DFT results

Ti2WRh [P4/mmm], (110) surface, 8.7 Å film / DFT-HSE06 / vacuum work function: 4.45 eV
CsKO [C2/m], (001) surface, film thickness 6.8 Å / DFT-PBEsol / electron affinity χ: 1.33 eV
alpha-germanium selenide [Pnma], Pt$_{Ge}$ defect, x_Pt = 25% / r²SCAN+rVV10 / ⟨d$_{NN}$⟩ (dopant site, 3-fold coordination): 2.443 Å / relative change in volume per atom: -7.001 %
RbIF, (101)-oriented film, about 8 Å thick, orientation given in the ordered crystal's axes, with potassium in place of the outermost rubidium / optB88-vdW / ionization energy: 4.45 eV
Li$_2$O (lithium oxide) [Fm$\bar{3}$m], Cd$_{Li}$ defect, x_Cd = 6.25% / DFT-HSE06 / computed max. energy gap near E$_F$: 3.609 eV / computed occupied-unoccupied gap: 0.471 eV / net magnetic moment of the simulation cell (spin only): 1 μB / maximum spin magnetic moment on a single atom: 0.106 μB; vs measured: undoped Li2O (Fm-3m): band gap = 8.0 eV (single crystal)
La$_2$Ir$_3$NiP$_4$ [P$\bar{4}$m2], Va$_{Ir}^{×}$ defect (5-fold site), 40 atoms per supercell, pure elements as reference / r²SCAN+SOC / defect formation enthalpy ΔH$_f$: 1.88 eV
MgCd$_3$Zn$_2$S$_6$, (10$\bar{1}$0)-oriented film, ~12 Å thick ({11-20} of the parent hexagonal lattice), outermost S replaced by Se / DFT-PBEsol / average nearest-neighbour interatomic distance: 2.371 Å / out-of-plane distance between the outermost atoms: 10.87 Å / separation between a replacement atom and the closest atom in the rest of the thin film: 2.366 Å
ScBr$_3$ (scandium bromide) [R$\bar{3}$], two-dimensional crystal, 3L / HSE06+D3 (remark: doubtful: the cell may not be fully relaxed) / electron affinity χ: 3.66 eV
Rh$_3$Co$_7$ [Amm2], (110) surface, film thickness 7.8 Å / WC / magnetization M: 1.44 μ_B/atom
KNa$_2$Sb, (110)-oriented film, thickness: approx. 8 Å / HISS+SOC / electron affinity χ: 2.73 eV
melilite-type Ba$_2$CuGe$_2$O$_7$, (100) surface, film thickness 12.7 Å / r²SCAN+rVV10 / magnetization M: 0.08 μ_B/atom
TaAlN$_2$ [P3m1], (11$\bar{2}$0) surface, film thickness 4.7 Å / DFT-HSE06 (remark: doubtful) / computed minimum direct band gap: 0.783 eV
Mg$_2$Cd$_2$TeSe$_3$ [C2] / DFT-HSE06 / density: 4.531 g/cc / average nearest-neighbour interatomic distance: 2.626 Å / unit-cell edge length a: 13.76 Å / length of lattice vector b: 6.161 Å / lattice parameter c: 6.160 Å / β (conventional cell): 116.4 deg
Ru3Co [P-6m2], neutral Ru vacancy (next to 12 Ru), 36-atom cell / DFT-HSE06 (remark: doubtful: the cells may be in different spin or electronic states, so their differences needn't come from the stated change) / average DOS within approximately ±0.4 eV of the Fermi level: 0.596 states/eV per atom / spin polarization near the Fermi level: -5.83 % / net magnetic moment of the simulation cell (spin only): 20.4 μB / maximum spin magnetic moment on a single atom: 2.416 μB
PdNb$_2$Se$_6$ [C2/m], As$_{Se}$ defect (site 2 of 3), sublattice concentration 1/30 / PET-OMat-S (machine-learned potential) (remark: doubtful: it includes the strain energy of another functional's geometry) / substitution energy E$_{sub}$: 1.28 eV
Ni4CuSe8 [F-43m], (001) surface, 14.8 Å film / DFT (LDA) (remark: doubtful: it includes the strain energy of another functional's geometry) / surface formation energy: 0.55 J/m²